Computed values

PBEsol on HSE06 geometries run on 4H-SiC in P63mc, F on C's site next to Si on C's site, 4H polytype, charge 0, spin 1/2, on the quasi-cubic site of C and the quasi-cubic site of C, about C1 symmetry, nucleus: C with 4 Si at 1.86 to 1.89 Å, 4.98 Å from the atom with the most spin finished: carbon-13 contact hyperfine coupling = 27.6 MHz, anisotropic ¹³C HFC A_aniso (A∥ = A_iso + 2A_aniso) = 2.03 MHz, site spin magnetisation (Voronoi-cell integration) = 0.023 electrons